r²SCAN run on LuBiO3 (R-3), at 8 GPa finished: a = 5.853 Å, cell parameter along the c axis = 13.93 Å, ρ = 10.41 g/cm^3, ⟨dNN⟩ = 2.176 Å, minimum first-shell coordination distance d_min of Lu = 2.159 Å, longest Lu–X distance (X = first-shell neighbor) = 2.264 Å
SOGGA run on Ba2ScAsO6 (Fm-3m) finished: heat of formation = -2.7 eV per atom
GGA-PBEsol run on Y3PdHg2 (P-3m1) finished: volume per atom = 23 Å³/atom
MACE-MPA-0 (machine-learned potential) run on Sr2Y2O5 (C2/m) finished: bulk modulus B = 105 GPa